Calculated properties

At the r2SCAN on HSE06 geometries level, a defect pair of Hf incorporated on the La sublattice and Sr incorporated on the La sublattice in hexagonal lanthanum sesquioxide (charge +1, spin 1/2, about C1 symmetry, nucleus: Sr with 6 O at 2.41 to 2.76 Å, part of the defect, 5.46 Å from the atom with the most spin) (remark: a lower, rearranged state exists; the isotropic part lacks core polarization) shows a ⁸⁷Sr Fermi contact constant a of 0.28 MHz and an axial part (A∥ − A_iso)/2 of the ⁸⁷Sr hyperfine interaction of -0.03 MHz.

At the HSE06 level, Rh incorporated on the Ti sublattice in tetragonal strontium titanium trioxide (charge 0, spin 1/2, about C1 symmetry, nucleus: Sr with 12 O at 2.64 to 2.88 Å, 3.36 Å from the atom with the most spin) (remark: some of the distortion may be the host's own; the isotropic part lacks core polarization) shows a ⁸⁷Sr Fermi contact constant a of -0.51 MHz and an axial part (A∥ − A_iso)/2 of the ⁸⁷Sr hyperfine interaction of -0.20 MHz.